DFT results

crystal & space group & system & theory & remark & result & experiment \\
\hline
Hf2PtS6 & P-3m1 & - & LDA & - & hole mass (harmonic mean over directions) 1.071 m_e & - \\
CuSi$_{2}$ & #123 & - & SCAN & doubtful: it includes the strain energy of another functional's geometry & energy of formation 0.3 eV per atom & - \\
Sn6SiO8 & F-43m & at 10 GPa & HSE06 & - & lattice constant a 9.839 Å; density 6.056 g/cm³; mean distance to the nearest neighbour 1.915 Å; shortest distance from Si to its first shell of neighbours 1.617 Å; longest distance from Si to its first shell of neighbours 1.617 Å; change in volume -14.82 % & - \\
Nb3In & Pm-3n & -0.5% biaxial strain in the (110) plane & HSE06 & - & density of states within about 0.2 eV of the Fermi level 1.170 states/eV per atom; energy relative to the unstrained cell -0.906 meV/atom; mean in-plane stress, positive in tension 0.714 GPa & - \\
PbIn$_{2}$Cl$_{2}$Br$_{2}$ & #12 & - & LDA & - & calculated band gap 1.7 eV & - \\
Cd3Zn2SeTe4 & I-4m2 & - & LDA & without LO-TO splitting & top optical phonon 214 cm⁻¹ & - \\
AgAuCa & #44 & - & PET-OMAD-S (machine-learned potential) & - & bulk modulus 66 GPa & - \\
GaGeO$_{3}$ & #162 & -2.4% uniaxial strain along [11-20] & LDA & - & calculated smallest direct gap 2.867 eV & - \\
ordered Ba$_{0.5}$Sr$_{0.5}$Si$_{2}$ & #20 & - & PET-OMAD-S (machine-learned potential) & - & shear modulus (Hill average) 32.99 GPa; Young's modulus (Hill average) 82.63 GPa; highest zone-centre vibration of the computed cell 394.2 cm⁻¹; energy of mixing from BaSi2 and SrSi2 in the P4332 structure -0.093 meV/atom; Poisson's ratio (Hill average) 0.252; longitudinal speed of sound in a polycrystal 5.037 km/s & - \\
CaAgSeCl & R-3m & - & r²SCAN+D3(BJ) & - & mean electron mass 0.38 electron masses & - \\
Al2SiSe & I-42d & on the lattice of Al2SiTe & HSE06 & - & calculated band gap 2.0 eV & - \\
zincblende GaN & - & -1% biaxial strain in the (110) plane & RS-DDH & - & calculated band gap 3.1 eV & unstrained GaN (zincblende, F-43m): band gap 3.3 eV (direct) \\